Simulation summary

At the r²SCAN level, neutral antisite Ag on the Sn sublattice (next to 12 Cu) in AgCu8Sn3 in C2 (supercell size: 48 atoms) shows a near-Fermi-level density of states (DOS, window half-width ≈ 0.4 eV) of 0.261 states/eV per atom.
At the GGA-PBEsol level, FeGaMnV in F-43m shows a near-Fermi-level density of states (DOS, window half-width ≈ 0.4 eV) of 0.754 states/eV per atom, a spin polarization P close to the Fermi level of -56.86 % and a maximum local spin moment of 0.801 μ_B.
At the GGA-PBEsol level, Pt5Si2Y2 in P4/mmm shows a near-Fermi-level density of states (DOS, window half-width ≈ 0.4 eV) of 0.383 states/eV per atom.
According to DFT-LDA, Pb7Pt3 in Im-3m has a near-Fermi-level density of states (DOS, window half-width ≈ 0.4 eV) of 0.500 states/eV per atom.
At the HSE level, AlSnTi2 in P4/mmm shows a near-Fermi-level density of states (DOS, window half-width ≈ 0.4 eV) of 0.474 states/eV per atom.
According to r²SCAN, Br substituting for Cl (next to 1 Cu) in Cl6Cs2CuPd in I4/mmm (1 out of 24) has a near-Fermi-level density of states (DOS, window half-width ≈ 0.4 eV) of 0.253 states/eV per atom.
According to GGA-PBEsol, vanadium substituting for Nb in NbRh in P4/mmm (1 out of 16) has a near-Fermi-level density of states (DOS, window half-width ≈ 0.4 eV) of 0.847 states/eV per atom.
According to mTASK, Mo substituting for Ti in gamma-TiAl in P4/mmm (1 in 16) has a near-Fermi-level density of states (DOS, window half-width ≈ 0.4 eV) of 0.693 states/eV per atom.